First-principles data

Crystal  Symmetry  Method  K0 [GPa]
Al5Rh2Ta  I4/mmm  r²SCAN  163